Calculated properties

crystal	symmetry	case	method	remark	²⁷Al Fermi contact coupling A$_{iso}$ [MHz]	²⁷Al anisotropic hyperfine constant b (A∥ = a + 2b) [MHz]
wurtzite AlN	P6$_{3}$mc, No. 186	Si$_\text{Al}$ center, charge 0, spin 1/2, about Cs symmetry, nucleus: Al with 4 N at 1.87 to 1.90 Å, 3.13 Å from the atom with the most spin, mean of 2 alike	PBEsol on HSE06 geometries	this charge is never the stable one; the isotropic part lacks core polarization	32.4	1.18
alpha-Al$_{2}$O$_{3}$	-	V$_\text{O}$–Si$_\text{Al}$ pair, charge 0, spin 1/2, about C1 symmetry, nucleus: Al with 5 O at 1.87 to 2.05 Å, 3.11 Å from the atom with the most spin	DD-PBE0 on HSE06 geometries	this charge is never the stable one; the isotropic part lacks core polarization	496	19.5